Computed values

MgFeSnO4 (Imma)
functional: HSE06
maximum absolute local magnetic moment on Fe (atomic-sphere integration): 3.48 μ_B

Ni2PdS4 (Fd-3m)
functional: HSE06
maximum absolute local magnetic moment on Ni (atomic-sphere integration): 0.84 μ_B
maximum absolute local magnetic moment on Pd (atomic-sphere integration): 0.55 μ_B
maximum absolute local magnetic moment on S (atomic-sphere integration): 0.16 μ_B

Zn2MnBr8 (C2/m)
functional: HSE06
maximum absolute local magnetic moment on Mn (atomic-sphere integration): 3.84 μ_B
maximum absolute local magnetic moment on Br (atomic-sphere integration): 0.11 μ_B

CaCrO(AsO4) (C2/c)
functional: HSE06
maximum absolute local magnetic moment on Cr (atomic-sphere integration): 2.33 μ_B

Cs2U3TaO12 (C2/m)
functional: HSE06
maximum absolute local magnetic moment on U (atomic-sphere integration): 0.86 μ_B

K2FeF5 (Pnma)
functional: HSE06
maximum absolute local magnetic moment on Fe (atomic-sphere integration): 4.06 μ_B
maximum absolute local magnetic moment on F (atomic-sphere integration): 0.12 μ_B
experiment: K2FeF5 (Pna21): ordered moment = 3 μB (for Fe, extrapolated to 0 K)

KTiBr3 (P1)
functional: HSE06
maximum absolute local magnetic moment on Ti (atomic-sphere integration): 1.56 μ_B

PbCu2TeO6 (P1)
functional: HSE06
maximum absolute local magnetic moment on Cu (atomic-sphere integration): 0.74 μ_B

FeIn(AsO4)2 (I-4m2)
functional: HSE06
maximum absolute local magnetic moment on Fe (atomic-sphere integration): 4.17 μ_B

CsCr(PO4)2 (C2/m)
functional: HSE06
maximum absolute local magnetic moment on Cr (atomic-sphere integration): 1.31 μ_B

Na2FeAtO6 (P21/c)
functional: HSE06
maximum absolute local magnetic moment on Fe (atomic-sphere integration): 3.98 μ_B

RbBaMnO4 (Pnma)
functional: HSE06
maximum absolute local magnetic moment on Mn (atomic-sphere integration): 1.55 μ_B

SrRhPdSnSb (P4/nmm)
functional: HSE06
maximum absolute local magnetic moment on Rh (atomic-sphere integration): 0.43 μ_B

CuCo2O4 (R3m)
functional: HSE06
maximum absolute local magnetic moment on Co (atomic-sphere integration): 2.45 μ_B
maximum absolute local magnetic moment on Cu (atomic-sphere integration): 1.06 μ_B
maximum absolute local magnetic moment on O (atomic-sphere integration): 0.14 μ_B

RaMnF6 (R-3m)
functional: HSE06
maximum absolute local magnetic moment on Mn (atomic-sphere integration): 2.53 μ_B

SrPb2CrCl8 (P2/m)
functional: HSE06
maximum absolute local magnetic moment on Cr (atomic-sphere integration): 3.49 μ_B

In2CrF6 (C2/m)
functional: HSE06
maximum absolute local magnetic moment on Cr (atomic-sphere integration): 2.42 μ_B

AgCoPaO4 (Imma)
functional: HSE06
maximum absolute local magnetic moment on Co (atomic-sphere integration): 2.62 μ_B

Mn2PdCl8 (C2/m)
functional: HSE06
maximum absolute local magnetic moment on Mn (atomic-sphere integration): 3.68 μ_B

AgBi2O4 (P4/ncc)
functional: HSE06
maximum absolute local magnetic moment on Ag (atomic-sphere integration): 0.46 μ_B
maximum absolute local magnetic moment on O (atomic-sphere integration): 0.11 μ_B

KVBr3 (P63/mmc)
functional: HSE06
maximum absolute local magnetic moment on V (atomic-sphere integration): 2.53 μ_B

V2O2BrCl (Pmm2)
functional: HSE06
maximum absolute local magnetic moment on V (atomic-sphere integration): 1.52 μ_B

KCeVWO6 (Cm)
functional: HSE06
maximum absolute local magnetic moment on V (atomic-sphere integration): 1.96 μ_B
maximum absolute local magnetic moment on Ce (atomic-sphere integration): 0.95 μ_B

BiFe2GaO6 (C2/c)
functional: HSE06
maximum absolute local magnetic moment on Fe (atomic-sphere integration): 3.87 μ_B
maximum absolute local magnetic moment on O (atomic-sphere integration): 0.12 μ_B